Calculated properties

orthorhombic MnAl₂ (Fddd), (010) face, 7.9 Å thick layer; r²SCAN (remark: doubtful); surface energy 1.56 J/m2
monoclinic PtNiCu₆ (C2/m), (010) face, 3.6 Å thick layer; HSE (remark: doubtful: it includes the strain energy of another functional's geometry); surface energy 1.58 J/m2
InAl2AsSb2 (Imm2), (010) surface, 19.4 Å film; r2SCAN+rVV10 (remark: doubtful: it includes the strain energy of another functional's geometry); surface energy 0.74 J/m2
SnTaNbO6 (Cm), (010) surface, 7.7 Å film; r²SCAN; surface energy 0.54 J/m2
tetragonal ScPd₇As₂ (I4/mmm), (100) face, 8.0 Å thick layer; HISS (remark: doubtful: it includes the strain energy of another functional's geometry); surface energy 1.20 J/m2
monoclinic Pd₅Au₇ (C2/m), (100) face, 6.4 Å thick layer; rev-vdW-DF2 (remark: doubtful: it includes the strain energy of another functional's geometry); surface energy 1.56 J/m2
AuAg5Zn6 (C2/m), (100) surface, 13.5 Å film; GGA-PBEsol; surface energy 1.00 J/m2
RbCaCl3 (I4/mcm), (100) surface, 7.4 Å film; CHGNet 0.3.0 (machine-learned potential); surface energy 0.20 J/m2